DFT results

At the PET-OMAD-S (machine-learned potential) level, a (100) slab of AlPO$_4$ (aluminium orthophosphate) [I$\bar{4}$] (5.1 Å thick) shows a γ$_{surf}$ of 0.6 J m⁻². According to DFT-PBEsol, CsRbCl2 [P4/mmm] has a frequency of the highest optical mode at Γ in the computed cell of 137.0 cm⁻¹ and an enthalpy of mixing ΔH$_{mix}$ from the Pm$\bar{3}$m end members RbCl and CsCl of 9.628 meV atom⁻¹. According to Stillinger-Weber (force field), Cd$_2$Hg$_2$ZnS$_5$ [Imm2] has a bulk elastic modulus of 69 GPa. At the DFT-PBE level, SrBiO$_2$Cl [Cmcm] shows a ΔE$_f$ of -2.0 eV/atom. At the DFT-PBEsol level, a Ge$_3$C(11$\bar{2}$0) slab [P3m1] (3.6 Å thick) shows an average nearest-neighbor distance of 2.067 Å, a vertical distance between the film's topmost and bottommost nuclei of 2.982 Å and a separation of the closest pair of atoms of 1.847 Å. At the PET-OMat-S (machine-learned potential) level, Ta2N2SeS [P4mm] shows an atomic volume of 14 Å^3/atom. At the DFT-PBEsol level, Mg3Ag4In [R-3m] shows a DOS within ~0.4 eV of E$_F$ of 0.259 states/eV per atom. At the PET-OMAD-S (machine-learned potential) level, In$_5$GaAl$_4$Sb$_{10}$ [Pm] shows a bulk elastic modulus of 45 GPa. At the DFT-PBEsol level, the (100) surface of NbMo2 [Fmmm] (6.3 Å film) shows an average nearest-neighbor distance of 2.590 Å, a vertical distance between the film's topmost and bottommost nuclei of 4.819 Å and a separation of the closest pair of atoms of 2.550 Å. According to PET-OMat-S (machine-learned potential), an In$_3$AsP$_2$(110) slab [P4mm] (8.5 Å thick) has a γ$_{surf}$ of 0.3 J m⁻². According to DFT-PBE, As$_\text{Ge}$ (next to 2 Ni, 3 Pd and 1 Pt) in PtPd$_2$NiGe$_4$ [Pm] (As doping level: 25%) has a DOS within ~0.4 eV of E$_F$ of 0.388 states/eV per atom. At the DFT-HSE06 level, AlBCO [P3m1] shows a theoretical minimum direct band gap of 3.009 eV. At the PBE0@PBE level, an isolated sheet of rhombohedral dibismuth triselenide (1 monolayer) shows an electron affinity of 4.6 eV. At the DFT-PBEsol level, LiScBiNbO6 [Pm] shows a ΔE$_f$ of -2.5 eV/atom. At the DFT-r2SCAN level, Cs3Mg3Br5Cl4 [P-1] shows a ΔE$_f$ of -2.1 eV/atom. According to DFT (LDA), NaBaIn$_2$GaP$_4$ [P$\bar{4}$2m] (remark: doubtful: it includes the strain energy of another functional's geometry) has a ΔE$_f$ of -0.2 eV/atom.